Compound & Symmetry & Method & Result & expt. \\
\hline
monoclinic silicon ditelluride (SiTe2) & C2/c & r2SCAN+rVV10 & density 4.79 g cm⁻³; ΔE vs. competing phases 60 meV atom⁻¹; cohesive energy of the solid 3.30 eV per atom & SiTe2 (CdI2 type, P-3m1): density 4.39 g/cm³ (pycnometry) \\
Lu2ZnS4 & Pnma & HSE06 hybrid DFT & enthalpy of formation -1.9 eV per atom & - \\